Computed values

Q: What does r²SCAN + T-matrix and Boltzmann transport give for the point defect B_{C} in 4H-silicon carbide in P63mc, No. 186 (4H polytype, quasi-cubic (k) C site, neutral, 1 unpaired electron, averaged over directions) (remark: this method missed its lab check; leaves out scattering by the defect's spin or reorientation; rough, as its electronic state depends on the k-points; the force constants are rough)?
A: The lattice thermal conductivity at 300 K (1e17 defects/cm³) is 428 W/(m K), the lattice thermal conductivity at 300 K (1e18 defects/cm³) is 421 W/(m K), the lattice thermal conductivity at 300 K (1e19 defects/cm³) is 368 W/(m K) and the lattice thermal conductivity at 300 K (1e20 defects/cm³) is 213 W/(m K).

Task: estimate the HSE06 (partly with r²SCAN force constants) + T-matrix and Boltzmann transport result for the point defect Fe_{Al} in sapphire (aluminum oxide) (neutral, 5 unpaired electrons, 1e20 defects/cm³, averaged over directions) (remark: the same calculation in r2SCAN missed its lab check; leaves out scattering by the defect's spin or reorientation).
Answer: lattice thermal conductivity at 300 K (free paths limited by boundaries to 20 nm) 11.8 W/(m K), lattice thermal conductivity at 300 K (free paths limited by boundaries to 100 nm) 19.1 W/(m K) and lattice thermal conductivity at 300 K (free paths limited by boundaries to 1000 nm) 28.0 W/(m K)

Q: What does r²SCAN + T-matrix and Boltzmann transport give for P on N's site in wurtzite AlN in P63mc (neutral, 1e20 defects/cm³, averaged over directions) (remark: this method missed its lab check)?
A: The lattice thermal conductivity at 300 K (with only the defect's mass change) is 292 W/(m K) and the lattice thermal conductivity at 300 K (with only the defect's force-constant change) is 213 W/(m K).

Task: estimate the r²SCAN + T-matrix and Boltzmann transport result for the Mg vacancy in magnesium oxide (MgO) (charge -2, no free-carrier scattering, 1e20 defects/cm³) (remark: this method missed its lab check on dopants that give free carriers; the defect's scattering is probably a little low; the change in the bonds probably reaches beyond the atoms calculated; a lower structure may have been missed; this charge state may not be the stable one).
Answer: lattice thermal conductivity at 300 K (free paths limited by boundaries to 20 nm) 16.3 W/(m K), lattice thermal conductivity at 300 K (free paths limited by boundaries to 100 nm) 25.3 W/(m K) and lattice thermal conductivity at 300 K (free paths limited by boundaries to 1000 nm) 33.9 W/(m K)

Q: What does PBEsol (partly with r²SCAN force constants) + T-matrix and Boltzmann transport give for substitutional vanadium on the In site in indium gallium zinc oxide (ZnInGaO4) in R3m, No. 160 (ordered model, charge +2, no free-carrier scattering, 1e20 defects/cm³, averaged over directions) (remark: the same calculation in r2SCAN missed its lab check on dopants that give free carriers; the defect's scattering is probably a little low; the change in the bonds probably reaches beyond the atoms calculated; the real, disordered material conducts heat much less well)?
A: The lattice thermal conductivity at 300 K (free paths limited by boundaries to 20 nm) is 4.36 W/(m K), the lattice thermal conductivity at 300 K (free paths limited by boundaries to 100 nm) is 7.03 W/(m K) and the lattice thermal conductivity at 300 K (free paths limited by boundaries to 1000 nm) is 11.7 W/(m K).

Task: estimate the HSE06 (partly with r²SCAN force constants) + T-matrix and Boltzmann transport result for the point defect Si_{Ga} in gallium nitride (GaN) (charge +1, no free-carrier scattering, 1e20 defects/cm³, averaged over directions) (remark: the same calculation in r2SCAN missed its lab check on dopants that give free carriers).
Answer: lattice thermal conductivity at 300 K (with only the defect's mass change) 181 W/(m K)

Task: estimate the r²SCAN + T-matrix and Boltzmann transport result for the point defect Fe_{C} in diamond (carbon) (neutral, 1e20 defects/cm³) (remark: this method missed its lab check).
Answer: lattice thermal conductivity at 300 K (with only the defect's mass change) 674 W/(m K) and lattice thermal conductivity at 300 K (with only the defect's force-constant change) 1060 W/(m K)

Q: What does HSE06 (partly with r²SCAN force constants) + T-matrix and Boltzmann transport give for P on Ga's site in α-Ga2O3 in R-3c (charge +2, no free-carrier scattering, 1e20 defects/cm³, averaged over directions) (remark: the same calculation in r2SCAN missed its lab check on dopants that give free carriers)?
A: The lattice thermal conductivity at 300 K (with only the defect's mass change) is 14.4 W/(m K).

Q: What does PBEsol (partly with r²SCAN force constants) + T-matrix and Boltzmann transport give for the point defect Sc_{In} in cubic indium(III) oxide (C2-symmetric In site, neutral, 1e20 defects/cm³) (remark: the same calculation in r2SCAN missed its lab check)?
A: The lattice thermal conductivity at 300 K (free paths limited by boundaries to 20 nm) is 3.51 W/(m K), the lattice thermal conductivity at 300 K (free paths limited by boundaries to 100 nm) is 5.89 W/(m K) and the lattice thermal conductivity at 300 K (free paths limited by boundaries to 1000 nm) is 9.92 W/(m K).